Computed values

* perovskite SrTiO3 with 1 Hf for Ti in 4 formula units, (001) film at +1% biaxial strain, space group P1, pseudocubic axes a ≤ b: r2SCAN+rVV10 (remark: this method missed its lab check; for one orientation of the dopants; the cell is polar, so this may be a frozen ferroelectric's response; r2SCAN+rVV10 missed a lab check of how strain shifts anatase's soft mode; omits the quantum motion that keeps real SrTiO3 non-polar) a-axis soft-mode frequency 159 cm⁻¹, soft phonon frequency for polarization along b 39 cm⁻¹, frequency of the c-polarised soft phonon 202 cm⁻¹, Δε_soft/ε_ion along a 0.16, soft-mode dielectric strength normalised to the sum over all polar phonons (E ∥ b) 0.16, fraction of the c-axis ionic permittivity due to the soft mode 0.33
* RP-structured Sr4Ti3O10, (001) film at 0% biaxial strain, space group Cmce, the ideal Ruddlesden-Popper cell's axes a ≤ b: DFT (LDA) (remark: the same calculation in r2SCAN+rVV10 missed its lab check; r2SCAN+rVV10 missed a lab check of how strain shifts anatase's soft mode) a-axis soft-mode frequency 73 cm⁻¹, soft phonon frequency for polarization along b 73 cm⁻¹, frequency of the c-polarised soft phonon 187 cm⁻¹, Δε_soft/ε_ion along a 0.21, soft-mode dielectric strength normalised to the sum over all polar phonons (E ∥ b) 0.21, fraction of the c-axis ionic permittivity due to the soft mode 0.30
* perovskite SrTiO3/SrHfO3 (001) superlattice, 1 and 1 cation planes in turn, stress-free, space group Pc, pseudocubic axes a ≤ b: DFT (PBEsol) (remark: the same calculation in r2SCAN+rVV10 missed its lab check; the cell is polar, so this may be a frozen ferroelectric's response; its symmetry isn't settled; omits the quantum motion that keeps real SrTiO3 non-polar) a-axis soft-mode frequency 24 cm⁻¹, soft phonon frequency for polarization along b 24 cm⁻¹, frequency of the c-polarised soft phonon 185 cm⁻¹, Δε_soft/ε_ion along a 0.12, soft-mode dielectric strength normalised to the sum over all polar phonons (E ∥ b) 0.12, fraction of the c-axis ionic permittivity due to the soft mode 0.59
* 4-formula-unit perovskite SrTiO3 cell containing 1 Y and 1 Nb in place of Ti atoms, zero-stress geometry in P1, lowest-energy atomic arrangement found, axes chosen so that apc ≤ bpc ≤ cpc: DFT (PBEsol) (remark: the same calculation in r2SCAN+rVV10 missed its lab check; the cell is polar, so this may be a frozen ferroelectric's response; omits the quantum motion that keeps real SrTiO3 non-polar) a-axis soft-mode frequency 56 cm⁻¹, soft phonon frequency for polarization along b 241 cm⁻¹, frequency of the c-polarised soft phonon 56 cm⁻¹, Δε_soft/ε_ion along a 0.12, soft-mode dielectric strength normalised to the sum over all polar phonons (E ∥ b) 0.14, fraction of the c-axis ionic permittivity due to the soft mode 0.17
* anatase TiO2 with 2 Ga for Ti and 1 Mo for Ti in 8 formula units, lowest arrangement found, stress-free, space group Cm, the ideal anatase cell's axes a ≤ b: DFT (PBEsol) (remark: the same calculation in r2SCAN+rVV10 missed its lab check) a-axis soft-mode frequency 140 cm⁻¹, soft phonon frequency for polarization along b 134 cm⁻¹, frequency of the c-polarised soft phonon 307 cm⁻¹, Δε_soft/ε_ion along a 0.10, soft-mode dielectric strength normalised to the sum over all polar phonons (E ∥ b) 0.14, fraction of the c-axis ionic permittivity due to the soft mode 0.31
* rutile TiO2 with 1 Ba for Ti and 2 interstitial H in 16 formula units, lowest arrangement found, stress-free, space group P1, the ideal rutile cell's axes a ≤ b: r2SCAN+rVV10 (remark: this method missed its lab check; the rutile cell is partly reconstructed; the rutile cell can't hold a distortion that may lower it; the cell is polar, so this may be a frozen ferroelectric's response; undoped rutile TiO2 comes out much too soft) a-axis soft-mode frequency 39 cm⁻¹, soft phonon frequency for polarization along b 39 cm⁻¹, frequency of the c-polarised soft phonon 103 cm⁻¹, Δε_soft/ε_ion along a 0.16, soft-mode dielectric strength normalised to the sum over all polar phonons (E ∥ b) 0.15, fraction of the c-axis ionic permittivity due to the soft mode 0.14
* perovskite modification of BaSnO3, epitaxial (001) film, 0% in-plane biaxial strain, I4/mcm symmetry, axes apc ≤ bpc: DFT (PBEsol) (remark: the same calculation in r2SCAN+rVV10 missed its lab check; its symmetry isn't settled; r2SCAN+rVV10 missed a lab check of how strain shifts anatase's soft mode) a-axis soft-mode frequency 126 cm⁻¹, soft phonon frequency for polarization along b 124 cm⁻¹, frequency of the c-polarised soft phonon 124 cm⁻¹
* 4-formula-unit SrTiO3 perovskite supercell with 1 Zn substituted for Ti and 2 La for Sr, zero-stress geometry in P1, lowest-energy atomic arrangement found, axes chosen so that apc ≤ bpc ≤ cpc: DFT (PBEsol) (remark: the same calculation in r2SCAN+rVV10 missed its lab check; the cell is polar, so this may be a frozen ferroelectric's response; omits the quantum motion that keeps real SrTiO3 non-polar) a-axis soft-mode frequency 88 cm⁻¹, soft phonon frequency for polarization along b 140 cm⁻¹, frequency of the c-polarised soft phonon 142 cm⁻¹, Δε_soft/ε_ion along a 0.70, soft-mode dielectric strength normalised to the sum over all polar phonons (E ∥ b) 0.11, fraction of the c-axis ionic permittivity due to the soft mode 0.33
* rutile cell of 16 TiO2 formula units with 1 Ti replaced with Y and 1 H inserted interstitially, stress-free P1 cell, most stable atomic arrangement found, axes from the ideal rutile unit cell (a ≤ b): DFT (LDA) (remark: the same calculation in r2SCAN+rVV10 missed its lab check; the rutile cell can't hold a distortion that may lower it; the cell is polar, so this may be a frozen ferroelectric's response; undoped rutile TiO2 comes out much too soft) a-axis soft-mode frequency 47 cm⁻¹, soft phonon frequency for polarization along b 60 cm⁻¹, frequency of the c-polarised soft phonon 67 cm⁻¹, Δε_soft/ε_ion along a 0.11, soft-mode dielectric strength normalised to the sum over all polar phonons (E ∥ b) 0.23, fraction of the c-axis ionic permittivity due to the soft mode 0.12
* perovskite SrTiO3 with 5 Ba for Sr in 8 formula units, one quasi-random cell, stress-free, space group Cm, pseudocubic axes a ≤ b ≤ c: DFT (LDA) (remark: the same calculation in r2SCAN+rVV10 missed its lab check; the cell is polar, so this may be a frozen ferroelectric's response; omits the quantum motion that keeps real SrTiO3 non-polar) a-axis soft-mode frequency 95 cm⁻¹, soft phonon frequency for polarization along b 90 cm⁻¹, frequency of the c-polarised soft phonon 90 cm⁻¹, Δε_soft/ε_ion along a 0.44, soft-mode dielectric strength normalised to the sum over all polar phonons (E ∥ b) 0.31, fraction of the c-axis ionic permittivity due to the soft mode 0.31
* Hf-substituted perovskite SrTiO3 (2 Hf on Ti sites per 8 formula units), stress-free SQS, single configuration, sp. gr. Cc, pseudocubic c ≥ b ≥ a: r2SCAN+rVV10 (remark: this method missed its lab check; functionals give different space groups; the cell is polar, so this may be a frozen ferroelectric's response; omits the quantum motion that keeps real SrTiO3 non-polar) a-axis soft-mode frequency 45 cm⁻¹, soft phonon frequency for polarization along b 45 cm⁻¹, frequency of the c-polarised soft phonon 145 cm⁻¹, Δε_soft/ε_ion along a 0.38, soft-mode dielectric strength normalised to the sum over all polar phonons (E ∥ b) 0.38, fraction of the c-axis ionic permittivity due to the soft mode 0.25
* Ruddlesden-Popper Sr2HfO4, (001) film at -2% biaxial strain, space group Pbca, the ideal Ruddlesden-Popper cell's axes a ≤ b: r2SCAN+rVV10 (remark: this method missed its lab check; r2SCAN+rVV10 missed a lab check of how strain shifts anatase's soft mode) a-axis soft-mode frequency 81 cm⁻¹, soft phonon frequency for polarization along b 81 cm⁻¹, frequency of the c-polarised soft phonon 177 cm⁻¹, Δε_soft/ε_ion along a 0.19, soft-mode dielectric strength normalised to the sum over all polar phonons (E ∥ b) 0.19, fraction of the c-axis ionic permittivity due to the soft mode 0.11